intermetallic InAu$_2$Al (P4/mmm) by HISS+SOC -> calculated VBM–CBM gap 0.00 eV